DFT results

| compound | system | theory | remark | result |
|---|---|---|---|---|
| SiH(NMe2)3 adsorbed on amorphous Al2O3 with 7.2 F per nm² | coverage 0.90 per nm², intact | r2SCAN+rVV10 | one small patch, and a learned potential made the glass; the surface is metastable, as it has a lower form | net atoms-in-molecules (Bader) charge on the adsorbate 0.08 e; VL shift upon adsorption -1.53 eV |
| amorphous In-Ga-Zn oxide (In:Ga:Zn = 1:4:1) | In atom (bonded to 5 O; 3.28 Å from the defect) at interstitial H (charge -1; as H on metal; nearest metals Ga at 1.6 Å, Ga at 1.7 Å, Ga at 2.9 Å, Ga at 3.1 Å and Ga at 3.2 Å) | r2SCAN | not checked against measurements; a learned potential made the glass; usually not the lowest form at this charge; without the cell's charged background, about 0.2 eV higher per unit of positive charge; with the core hole its sign may differ | initial-state In 1s core-level shift (CLS) from the mean In binding energy in the defect-free film 0.34 eV; initial-state In 1s core-level binding energy shift relative to the same atom in the defect-free structure 0.01 eV |